Calculated properties

Task: estimate the r2SCAN ΔSCF result for an O atom (neighbours Zn at 1.91 Å (which has 4 O), Zn at 1.92 Å (4 O), Zn at 1.99 Å (4 O), Zn at 2.05 Å (4 O); 3.51 Å from the defect) at an O vacancy holding one H (charge +1; as H on metal; the missing O was bonded to 1 Ga and 3 Zn; nearest metals Ga at 1.8 Å, Zn at 2.0 Å, Zn at 2.3 Å, Zn at 3.1 Å and Ga at 3.4 Å) in gallium zinc oxide (amorphous, 1 Ga per 2 Zn) (remark: not checked against measurements; a learned potential made the glass; includes a lasting rearrangement of the glass; without the cell's charged background, about 0.2 eV higher per unit of positive charge).
Answer: core-electron binding energy shift ΔCEBE of O 1s from the O mean in the defect-free film -0.01 eV

Q: What does PBEsol ΔSCF on HSE06 geometries give for an O atom (bonded to 1 O at 1.46 Å and 2 Hf at 2.19 to 2.32 Å; 2.7 Å from the defect's centre; 3.9 Å into the amorphous HfO2 from the interface) at interstitial O (charge 0; 2.8 Å into the amorphous HfO2 from the interface) in a stack of amorphous HfO2 on amorphous In3GaZn2O8 (remark: atoms' shifts narrowly missed their lab check; one small model of the interface; includes a wider rearrangement of the stack; atoms move off their sites; a final state kept from drawing electrons into an empty level)?
A: The ΔE$_B$(O 1s) relative to the same atom in the defect-free system is 1.98 eV, the contribution of initial-state effects to the oxygen 1s XPS shift compared with the same atom without the defect is 1.99 eV and the final-state contribution to the O 1s core-level shift relative to the same atom without the defect is -0.01 eV.

Q: What does r2SCAN ΔSCF give for a complex of a substitutional Be impurity at the Ga site and a substitutional S impurity at the O site in beta-gallium oxide (space group #12) (charge +1, on the Ga site with 4 O at 1.84 to 1.87 Å and the O site with 3 Ga at 1.84 to 1.94 Å, atom: O with 1 S at 1.71 Å and 2 Ga at 1.93 to 2.12 Å, 1.7 Å from the defect) (remark: such values missed their lab check)?
A: The O 1s XPS chemical shift vs. the equivalent site in the defect-free crystal is 2.04 eV, the O 1s core-level binding energy shift relative to the average over O sites in the perfect crystal is 1.81 eV, the O 1s BE shift due to initial-state effects, relative to the same lattice site in the pristine bulk is 2.29 eV and the screening contribution to the O 1s binding-energy shift with respect to the corresponding site in the pristine crystal is -0.25 eV.

Task: estimate the HSE06 ΔSCF on r2SCAN geometries result for an O atom (neighbours Zn at 1.92 Å (which has 4 O), In at 2.05 Å (5 O), In at 2.12 Å (5 O); 2.5 Å from the defect) at an O vacancy (charge +2; the missing O was bonded to 3 In and 1 Zn; nearest metals In at 2.3 Å, In at 2.5 Å, In at 2.6 Å, In at 2.8 Å and Zn at 2.9 Å) in amorphous In-Zn oxide (In:Zn = 2:1) (remark: not checked against measurements; a learned potential made the glass; includes a lasting rearrangement of the glass; without the cell's charged background, about 0.2 eV higher per unit of positive charge).
Answer: core-electron binding energy shift ΔCEBE of O 1s from the O mean in the defect-free film -0.35 eV

Task: estimate the LAK ΔSCF on r2SCAN geometries result for an O atom (of a hydroxyl; neighbours Zn at 2.06 Å (which has 5 O), Zn at 2.07 Å (4 O), Zn at 2.10 Å (3 O); H at 0.970 Å; 0.97 Å from the defect) at interstitial H (charge -1; as a hydroxyl; nearest metals Zn at 2.3 Å, Zn at 2.3 Å, Zn at 2.4 Å, Zn at 2.4 Å and Zn at 2.5 Å) in gallium zinc oxide (amorphous, 1 Ga per 5 Zn) (remark: a learned potential made the glass; it may ionize in a larger cell; metals trap two of the electrons, and in HSE06 such forms are almost never as stable as charge +1; includes a lasting rearrangement of the glass; without the cell's charged background, about 0.2 eV higher per unit of positive charge).
Answer: core-electron binding energy shift ΔCEBE of O 1s from the O mean in the defect-free film 0.74 eV

Q: What does PBEsol ΔSCF on HSE06 geometries give for an O atom (bonded to 2 Si at 1.61 to 1.62 Å with an angle of 155°; 4.2 Å from the defect's centre; 0.3 Å into the amorphous SiO2 from the interface) at a Si vacancy with added 4 H (charge 0; 3.4 Å into the Si from the interface) in a stack of SiO$_2$-covered Si(001) (model #3) (remark: atoms' shifts narrowly missed their lab check; one small model of the interface)?
A: The ΔE$_B$(O 1s) referenced to the average line position inside the a-SiO$_2$ layer without the defect is -0.95 eV, the initial-state term of the O 1s XPS chemical shift, measured from the mean peak position within the amorphous SiO$_2$ layer of the model without the defect is -0.11 eV and the ΔBE(O 1s), final-state component, w.r.t. avg. BE inside defect-free a-SiO$_2$ is -0.84 eV.

Q: What does HSE06 ΔSCF give for an O atom (bonded to 2 Ga at 1.91 Å and 1 Sn at 2.02 Å; bonded to the added Sn; 4.0 Å into the amorphous InGaZnO4 from the interface) at Sn on Ga's site with added F (charge 0; 5.0 Å into the amorphous InGaZnO4 from the interface) in a stack of amorphous InGaZnO$_4$ with an amorphous SiO$_2$ overlayer (model #2) (remark: atoms' shifts narrowly missed their lab check; one small model of the interface)?
A: The ΔE$_B$(O 1s) relative to the same atom in the defect-free system is 0.14 eV.

Task: estimate the HSE06 ΔSCF on r2SCAN+rVV10 geometries result for an O atom (in C4H10O2Sb; bonded to C and Sb; accepting an H bond from O) of the adsorbed product of the step O-H* + Sb(OEt)3 → O-Sb(OEt)2* + EtOH on (101) surface of α-cristobalite SiO$_2$ with a single-silanol density of 4.9 nm⁻² (adsorbed at an areal density of 0.61/nm²) (remark: not checked against measurements; the product may have lower forms; less sure, as electrons probably drifted into a level that the hole pulls down).
Answer: core-level O 1s binding-energy shift (relative to O bonded to C and Sb in gaseous Sb(OEt)3) 0.22 eV

Task: estimate the HSE06 ΔSCF on r2SCAN+rVV10 geometries result for an O atom (in C3H8O2Ti; bonded to C and Ti) of the adsorbed product of the step (O)2Ti(OiPr)2* + H2O → (O)2Ti(OH)(OiPr)* + iPrOH (earlier: Ti(OiPr)4 binds at O-H and loses OiPr as iPrOH, then the grafted group loses OiPr as iPrOH to another O-H) on hydroxylated anatase TiO$_2$(001) at a terminal OH coverage of 4.7 nm⁻² (adsorbed at an areal density of 0.78/nm²) (remark: not checked against measurements; the real surface's full reconstruction is left out; the product may have lower forms).
Answer: O 1s XPS binding-energy shift w.r.t. O bonded to C and Ti in gas-phase Ti[OCH(CH3)2]4 0.16 eV

Task: estimate the LAK ΔSCF on r2SCAN geometries result for an O atom (of a hydroxyl; neighbours In at 2.10 Å (which has 5 O), In at 2.23 Å (5 O), In at 2.36 Å (6 O); H at 1.018 Å; 1.02 Å from the defect) at an O vacancy holding two H (charge +2; as one H on metal and a hydroxyl; the missing O was bonded to 2 In and 1 Zn; nearest metals Zn at 1.9 Å, In at 2.3 Å, In at 2.5 Å, Zn at 2.7 Å and In at 3.4 Å) in indium zinc oxide (amorphous, 5 In per 1 Zn) (remark: a learned potential made the glass; without the cell's charged background, about 0.2 eV higher per unit of positive charge).
Answer: core-electron binding energy shift ΔCEBE of O 1s from the O mean in the defect-free film 1.35 eV

Q: What does PBEsol ΔSCF on HSE06 geometries give for an O atom (bonded to 3 Zr at 1.97 to 2.17 Å; 3.3 Å from the defect's centre; 1.5 Å into the amorphous ZrO2 from the interface) at an O vacancy (charge 0; 2.8 Å into the amorphous ZrO2 from the interface) in a stack of ZrO$_2$ on SiO$_2$ (both amorphous) (remark: atoms' shifts narrowly missed their lab check; one small model of the interface; includes a wider rearrangement of the stack; atoms move off their sites)?
A: The ΔE$_B$(O 1s) relative to the same atom in the defect-free system is 0.47 eV, the contribution of initial-state effects to the oxygen 1s XPS shift compared with the same atom without the defect is 0.45 eV and the final-state contribution to the O 1s core-level shift relative to the same atom without the defect is 0.02 eV.

Task: estimate the r2SCAN ΔSCF on HSE06 geometries result for an O atom (bonded to 2 Ga at 1.82 to 1.97 Å and 1 Al at 1.84 Å; 1.8 Å from the defect's centre; 0.3 Å into the amorphous Al2O3 from the interface) at a Ga dangling bond (backed by two As and one O) (charge +1; 0.9 Å into the GaAs from the interface) in a stack of Ga-terminated GaAs(001) capped with Al$_2$O$_3$ (remark: atoms' shifts narrowly missed their lab check; one small model of the interface).
Answer: ΔE$_B$(O 1s) referenced to the average line position inside the a-Al$_2$O$_3$ layer without the defect -0.45 eV

Task: estimate the LAK ΔSCF on r2SCAN geometries result for an O atom (of a hydroxyl; neighbours Ga at 1.86 Å (which has 4 O), In at 2.19 Å (6 O); H at 0.995 Å; 1.0 Å from the defect) at interstitial H (charge +1; as a hydroxyl; nearest metals Ga at 2.5 Å, In at 2.7 Å, Zn at 2.8 Å, Ga at 3.1 Å and In at 3.1 Å) in amorphous In-Ga-Zn-O (In:Ga:Zn = 3:2:1) (remark: a learned potential made the glass; includes a lasting rearrangement of the glass; without the cell's charged background, about 0.2 eV higher per unit of positive charge).
Answer: core-electron binding energy shift ΔCEBE of O 1s from the O mean in the defect-free film 2.23 eV

Q: What does PBEsol ΔSCF on r2SCAN+rVV10 geometries give for an O atom (in C2H3O; bonded to C, and to 3 Ta of the surface) of reacted acetic acid (split into C2H3O (on Ta), O (on Ta) and H (on Ta)) on bare θ-TaN(0001), ending in Ta (coverage 1.12 per nm²) (remark: not checked against measurements; the surface is metastable, as it has a lower form; other products may be lower)?
A: The O 1s BE shift (after adding the work function of the surface without adsorbates, reference: O attached to C in AcOH vapor) is -0.63 eV.

Q: What does HSE06 ΔSCF give for an O atom (bonded to 1 Al at 1.76 Å and 2 In at 2.06 to 2.09 Å; 2.9 Å from the defect's centre; 2.2 Å into the amorphous In3GaZn2O8 from the interface) at an O vacancy with added S (charge 0; 0.4 Å into the amorphous Al2O3 from the interface) in a stack of Al$_2$O$_3$ on In$_3$GaZn$_2$O$_8$ (both amorphous) (remark: atoms' shifts narrowly missed their lab check; one small model of the interface; includes a wider rearrangement of the stack)?
A: The ΔE$_B$(O 1s) referenced to the average line position inside the a-In$_3$GaZn$_2$O$_8$ layer without the defect is 0.21 eV.

Q: What does HSE06 ΔSCF on r2SCAN geometries give for an O atom (neighbours Ga at 1.86 Å (which has 4 O), Ga at 1.90 Å (5 O), Ga at 2.13 Å (5 O), Zn at 2.15 Å (3 O); 3.45 Å from the defect) at an O vacancy (charge 0; the missing O was bonded to 2 Ga and 1 Zn; nearest metals Zn at 1.6 Å, Ga at 1.7 Å, Ga at 1.7 Å, Ga at 3.2 Å and Ga at 3.7 Å) in gallium zinc oxide (amorphous, 5 Ga per 1 Zn) (remark: not checked against measurements; a learned potential made the glass)?
A: The core-electron binding energy shift ΔCEBE of O 1s from the O mean in the defect-free film is -0.28 eV.

Task: estimate the HSE06 ΔSCF on r2SCAN geometries result for an O atom (neighbours Zn at 1.96 Å (which has 4 O), In at 2.11 Å (5 O), In at 2.15 Å (4 O), In at 2.40 Å (5 O); 2.64 Å from the defect) at an O vacancy holding two H (charge 0; as two H on metals; the missing O was bonded to 3 In and 1 Zn; nearest metals In at 2.2 Å, Zn at 2.2 Å, In at 2.3 Å, In at 2.5 Å and Ga at 3.2 Å) in amorphous In-Ga-Zn-O (In:Ga:Zn = 4:1:1) (remark: not checked against measurements; a learned potential made the glass).
Answer: core-electron binding energy shift ΔCEBE of O 1s from the O mean in the defect-free film 0.05 eV

Task: estimate the r2SCAN ΔSCF on HSE06 geometries result for an O atom (bonded to 3 Hf at 1.99 to 2.07 Å; 3.7 Å from the defect's centre; 3.3 Å into the amorphous HfO2 from the other interface) at an O vacancy (charge 0; 5.5 Å into the amorphous HfO2 from the interface) in a stack of HfO$_2$ on SiO$_2$ (both amorphous) (remark: atoms' shifts narrowly missed their lab check; one small model of the interface).
Answer: ΔE$_B$(O 1s) relative to the same atom in the defect-free system -0.04 eV

Q: What does LAK ΔSCF on r2SCAN geometries give for an O atom (neighbours Zn at 1.92 Å (which has 4 O), Zn at 1.98 Å (4 O), Zn at 2.04 Å (4 O), Zn at 2.14 Å (4 O); 2.38 Å from the defect) at an O vacancy holding two H (charge 0; as two H on metals; the missing O was bonded to 4 Zn; nearest metals Zn at 1.7 Å, Zn at 2.0 Å, Zn at 2.5 Å, Zn at 3.1 Å and Zn at 3.4 Å) in indium zinc oxide (amorphous, 1 In per 3 Zn) (remark: not checked against measurements; a learned potential made the glass; includes a lasting rearrangement of the glass)?
A: The core-electron binding energy shift ΔCEBE of O 1s from the O mean in the defect-free film is -0.35 eV.

Task: estimate the PBEsol ΔSCF on r2SCAN geometries result for a vacancy of O next to interstitial H in Si2N2O (space group Cmc21) (charge +1, atom: O with 2 Si at 1.62 Å, 3.2 Å from the defect) (remark: such values missed their lab check; the H fills the vacancy).
Answer: O 1s XPS chemical shift relative to the defect-free host 0.65 eV

Q: What does HSE06 ΔSCF on r2SCAN geometries give for Cl on O's site next to Nb on Zr's site in monoclinic ZrO2 (space group P21/c) (charge -2, on the O site with 3 Zr at 2.05 to 2.16 Å, atom: O with 3 Zr at 2.04 to 2.28 Å and 1 Nb at 2.23 Å, 2.2 Å from the defect) (remark: such values missed their lab check)?
A: The O 1s XPS chemical shift vs. the equivalent site in the defect-free crystal is -0.83 eV and the O 1s core-level binding energy shift relative to the average over O sites in the perfect crystal is -0.58 eV.

Q: What does HSE06 ΔSCF give for an O atom (bonded to 1 H at 1.00 Å and 2 Hf at 2.07 to 2.21 Å; bonded to the added H; 2.2 Å into the amorphous HfO2 from the interface) at an O vacancy with added 2 H (charge +4; 1.8 Å into the amorphous HfO2 from the interface) in a stack of HfO$_2$ on InGaZn$_4$O$_7$ (both amorphous) (remark: atoms' shifts narrowly missed their lab check; one small model of the interface; includes a wider rearrangement of the stack; the passivant doesn't stay bonded at the defect)?
A: The ΔE$_B$(O 1s) relative to the same atom in the defect-free system is 2.38 eV.

Task: estimate the r2SCAN ΔSCF result for an O atom (of a hydroxyl; neighbours Zn at 1.99 Å (which has 5 O), In at 2.12 Å (5 O); H at 0.984 Å; 0.98 Å from the defect) at interstitial H (charge -1; as a hydroxyl; nearest metals Zn at 2.4 Å, Ga at 2.6 Å, In at 2.7 Å, In at 2.8 Å and Ga at 3.0 Å) in amorphous In-Ga-Zn-O (In:Ga:Zn = 2:3:1) (remark: a learned potential made the glass; it may ionize in a larger cell; metals trap two of the electrons, and in HSE06 such forms are almost never as stable as charge +1; without the cell's charged background, about 0.2 eV higher per unit of positive charge).
Answer: core-electron binding energy shift ΔCEBE of O 1s from the O mean in the defect-free film 0.67 eV

Q: What does PBEsol ΔSCF on r2SCAN+rVV10 geometries give for an O atom (in C4MoO4; bonded to C, and to 3 Ti of the surface; one of 3 alike) of reacted Mo(CO)6 (split into C4MoO4 (on Ti), C (on Ti), O (on Ti) and CO (on Ti)) on clean Ti(0001) (adsorbed at an areal density of 0.84/nm²) (remark: not checked against measurements; other products may be lower)?
A: The O 1s XPS chemical shift (work function of the adsorbate-free surface added) from O bound to C in gas-phase molybdenum hexacarbonyl is -3.00 eV.